Computed values

1. reactant complex of the gas-phase reaction HfCpCl3 + Si(OOH)(OSiH3)3 → Hf(OOSi(OSiH3)3)Cl3 + CpH, singlet; second reactant: a molecular model of a hydroperoxide; surface modeled: silica: ωB97X-D3(BJ) d(Hf–C) for the bond broken by the reaction 2.46 angstrom, Hf-C Mayer bond order (bond broken by the reaction) 1.97, d(H–O) for the bond broken by the reaction 0.99 angstrom, H-O Mayer bond order (bond broken by the reaction) 0.89, Hf-O bond distance (bond that forms during the reaction) 3.18 angstrom, Mayer bond index of the Hf-O bond that the reaction creates 0.06
2. gas-phase reaction HfCpCl3 + Si(OH)(CH3)(OSiH3)2 → Hf(OSi(CH3)(OSiH3)2)Cl3 + CpH, second reactant: a molecular model of a silanol beside a methyl; surface modeled: a low-k organosilicate: ωB97X-D3(BJ) length of the first reactant's hafnium–carbon bond undergoing reaction 2.47 angstrom, Mayer bond index for the Hf-C bond that reacts in the first reactant 1.82, Hirshfeld charge q_Hf in reactant 1 0.56 e, H–O interatomic distance for the bond undergoing reaction in the second reactant 0.96 angstrom, second-reactant Mayer bond order for the H–O bond that undergoes reaction 0.93
3. transition state of the gas-phase reaction Hf(CH3O)3Cp + Si(NH2)4 → Hf(CH3O)3(NH2) + Si(NH2)3(cyclo[CHCHCHCHCH]), singlet path, step 2 of 2; second reactant: a molecular model of an amino group; surface modeled: silicon nitride: ωB97X-D3(BJ) (remark: another of the model's groups binds in the highest saddle, which may lie too low) d(Hf–C) for the bond broken by the reaction 3.09 angstrom, Hf-C Mayer bond order (bond broken by the reaction) 0.22, d(Si–N) for the bond broken by the reaction 2.94 angstrom, Si-N Mayer bond order (bond broken by the reaction) 0.09, Hf-N bond distance (bond that forms during the reaction) 2.14 angstrom, Mayer bond index of the Hf-N bond that the reaction creates 0.88
4. transition state of the gas-phase reaction HfCpCl3 + SiF(OSiH3)3 → HfCl3F + Si(OSiH3)3(cyclo[CHCHCHCHCH]), singlet path; second reactant: a molecular model of a fluoride; surface modeled: silica: ωB97X-D3(BJ) interatomic distance R(Hf-C) of the cleaving bond 2.47 angstrom, Mayer bond order of the breaking Hf–C bond 1.01, interatomic distance R(Si-F) of the cleaving bond 1.80 angstrom, Mayer bond order of the breaking Si–F bond 0.58, incipient Hf–F bond distance 2.11 angstrom, Mayer bond order (MBO) of the Hf–F bond being formed 0.41
5. gaseous Hf(iBu)Cl3: PBE0-D3(BJ) Hf-C bond length (central atom to ligand) 2.150 angstrom, shortest Hf-Cl bond length (center to ligand) 2.313 angstrom, upper end of the range of central Hf to ligand Cl distances 2.327 angstrom, intrinsic atomic orbital charge on the central Hf 1.26 e, Bader charge of the central Hf atom 2.36 e
6. the product complex of the gas-phase reaction Hf(MeCp)2(CH3)2 + HOSiH2OSiH2OH → Hf(OSiH2OSiH2OH)(MeCp)(CH3)2 + MeCpH, singlet; second reactant: a molecular model of a pair of neighbouring silanols; surface modeled: silica; MeCpH: 1-methylcyclopentadiene: ωB97X-D3(BJ) d(Hf–C) for the bond broken by the reaction 4.07 angstrom, Hf-C Mayer bond order (bond broken by the reaction) 0.03, d(H–O) for the bond broken by the reaction 3.00 angstrom, H-O Mayer bond order (bond broken by the reaction) 0.00, Hf-O bond distance (bond that forms during the reaction) 2.01 angstrom, Mayer bond index of the Hf-O bond that the reaction creates 0.85